r2SCAN-L run on CrMnCoSi [F-43m] (remark: doubtful) finished: magnetic moment = 0.50 μB/atom